Computed values

cubic MgO (110) slab model (rock salt, Fm-3m, 7 cation layers, no substrate), before adsorption by one-shot HSE06 on r2SCAN+rVV10 orbitals and geometries (remark: not checked against measurements; the k-mesh can miss a band edge) => E$_{ea}$ relative to the bulk conduction-band edge (mean of both sides) 0.08 eV
a free-standing (111) film of 8 cation layers cut from monoclinic (P21/c) ZrO2, bare by one-shot HSE06 on r2SCAN+rVV10 orbitals and geometries (remark: not checked against measurements; the k-mesh can miss a band edge) => E$_{ea}$ relative to the bulk conduction-band edge (mean of both sides) 2.65 eV
vacuum-separated Hf$_{0.5}$Zr$_{0.5}$O$_2$ (-101) slab containing 8 cation layers and constructed from the monoclinic structure (space group P21/c), layer-by-layer Hf/Zr alternation, 1 O-to-NH substitution(s) per surface in a 35 Å² cell by HSE06 on r2SCAN+rVV10 geometries (remark: not checked against measurements; sensitive to the arrangement of H; the k-mesh can miss a band edge) => E$_{ea}$ relative to the bulk conduction-band edge (mean of both sides) 1.68 eV
a free-standing (-101) film of 8 cation layers cut from monoclinic (P21/c) HfO2, with 3 NH3 taken up on each face per 35 Å² cell by one-shot HSE06 on r2SCAN+rVV10 orbitals and geometries (remark: not checked against measurements; the lowest empty level may be a vacuum state; some molecules are loosely bound and turn easily; sensitive to the arrangement of H; the k-mesh can miss a band edge) => electron affinity (E$_{vac}$ − E$_C$), higher-E$_{vac}$ face 1.14 eV, lower-vacuum-level-side electron affinity 0.62 eV, calculated band gap E$_g$ (counting any surface states) 4.3 eV
a free-standing (100) film of 8 cation layers cut from cubic (fluorite, Fm-3m) CeO2, bare by one-shot HSE06 on r2SCAN+rVV10 orbitals and geometries (remark: not checked against measurements; one-shot gaps come out too wide in this compound; the k-mesh can miss a band edge) => electron affinity averaged over both surfaces 3.65 eV, calculated band gap E$_g$ (counting any surface states) 4.1 eV
cubic ZnO (100) slab model (rock salt, Fm-3m, 4 cation layers, no substrate), before adsorption by r2SCAN+rVV10 (remark: not checked against measurements; the k-mesh can miss a band edge) => E$_{ea}$ relative to the bulk conduction-band edge (mean of both sides) 3.73 eV
a free-standing (100) film of 6 cation layers cut from brookite (Pbca) TiO2, indexed on a 9.2 × 5.4 × 5.1 Å cell, with 1 × (O replaced by NH) on each face per 28 Å² cell by one-shot HSE06 on r2SCAN+rVV10 orbitals and geometries (remark: not checked against measurements; sensitive to the arrangement of H; one-shot gaps come out too wide in this compound; the k-mesh can miss a band edge) => E$_{ea}$ relative to the bulk conduction-band edge (mean of both sides) 3.42 eV
unsupported w-AlN(11-20) film (P6_3mc, 5 cation layers), before adsorption by r2SCAN+rVV10 (remark: not checked against measurements; the k-mesh can miss a band edge) => E$_{ea}$ relative to the bulk conduction-band edge (mean of both sides) 1.45 eV
substrate-free film with 8 layers of cations cut parallel to (-201) from a theta-phase Al$_2$O$_3$ crystal (C2/m), indexed with a = 11.8 Å, b = 2.9 Å, c = 5.6 Å, no adsorbates by r2SCAN+rVV10 (remark: not checked against measurements; the k-mesh can miss a band edge) => E$_{ea}$ relative to the bulk conduction-band edge (mean of both sides) 2.73 eV